Computed values

According to rVV10, CH7N7O4 (space group Pc) (remark: doubtful) has a mean electron effective mass of 5.91 m_e.

According to GGA-PBEsol, MgZnMo2N4 (space group P-3m1) (ε = -3.6% along [0001], all other strain components zero) has a mean electron effective mass of 0.51 m_e.

According to LDA+U, cubic perovskite PbTiO3 (remark: doubtful) has a mean electron effective mass of 0.71 m_e.

At the HSE level, Cd3Hg2Se4Te (space group Imm2) shows a mean electron effective mass of 0.06 m_e.